{"compound": "TiMoAl6", "space_group": "C2/m", "system": "(010) surface, 3.8 Å film", "method": "GGA-PBE", "E_vac − E_F [eV]": 4.22}